First-principles data

Task: estimate the HSE06 result for the V_Ga–In_Ga complex in GaN (gallium nitride) (charge 0, spin 3/2, about Cs symmetry, nucleus: Ga with 4 N at 1.93 to 1.94 Å, 3.91 Å from the atom with the most spin, mean of 2 alike).
Answer: nuclear quadrupole coupling constant (NQCC) of gallium-69 7.60 MHz, η_Q 0.49, ∫(ρ↑ − ρ↓) dV over the atom's Voronoi cell -0.001 electrons, net s-electron spin within the atom's projector augmented-wave sphere -0.005 electrons, p contribution to the site's PAW-sphere spin magnetisation -0.008 electrons and d contribution to the site's PAW-sphere spin magnetisation 0.010 electrons

Q: What does r2SCAN on HSE06 geometries give for Li on Ga's site next to Li on Ga's site in beta-Ga2O3 (C2/m) (charge -1, spin 1/2, on the Ga site with 4 O at a mean 1.84 Å and the Ga site with 4 O at a mean 1.84 Å, about C2 symmetry, nucleus: Ga with 6 O at 1.94 to 2.10 Å, 1.94 Å from the atom with the most spin, mean of 2 alike)?
A: The nuclear quadrupole coupling constant (NQCC) of gallium-69 is 13.6 MHz and the ∫(ρ↑ − ρ↓) dV over the atom's Voronoi cell is -0.004 electrons.